First-principles data

tetragonal Sr₂MgO₂ClBr [I4mm, #107] by PBEsol+D3 -> hole mass (harmonic mean over directions) 1.605 m_e
monoclinic Ca₃MgPBiI₂ [Pm, #6] by r2SCAN+rVV10 -> hole mass (harmonic mean over directions) 0.450 m_e
rhombohedral Rb₂K₂CdP₂ [R3̄m, #166] by TASK -> hole mass (harmonic mean over directions) 2.865 m_e
monoclinic ordered YAl₀.₅In₀.₅O₃ [P2₁/c, #14] by r2SCAN+rVV10 (remark: doubtful) -> hole mass (harmonic mean over directions) 2.485 m_e
rhombohedral PtN₂O₂ [R3̄m, #166] by LDA (remark: doubtful: it relaxed to a cell whose proportions differ from the given one's by over 8%) -> hole mass (harmonic mean over directions) 4.123 m_e, elastic constant C11 225.2 GPa, elastic constant C12 61.32 GPa, elastic constant C13 14.82 GPa, elastic constant C33 27.20 GPa
ScInS2 [R-3m] by TM -> hole mass (harmonic mean over directions) 0.277 m_e, energy relative to the R3m structure -4.27 meV/atom
monoclinic Au₂HgGeS₂Se₂ [C2, #5] by LDA -> hole mass (harmonic mean over directions) 0.562 m_e
monoclinic KNaZn₃O₄ [Cm, #8] by PBEsol (remark: doubtful) -> hole mass (harmonic mean over directions) 1.040 m_e
orthorhombic NaAcPb₂Se₃S [Immm, #71] by r2SCAN -> hole mass (harmonic mean over directions) 0.158 m_e, highest zone-centre vibration of the computed cell 187.8 cm⁻¹, energy of mixing from NaAcPb2S4 and NaAcPb2Se4 in the I4/mmm structure 1.796 meV/atom
Rb2NaIrCl6 [Fm-3m] by WC -> hole mass (harmonic mean over directions) 2.269 m_e
tetragonal ordered Hg₀.₅Mg₀.₅Se₀.₇₅Te₀.₂₅ [P4̄m2, #115] by TASK -> hole mass (harmonic mean over directions) 0.384 m_e
trigonal CdPbSeTe [P3m1, #156] by LAK -> hole mass (harmonic mean over directions) 0.669 m_e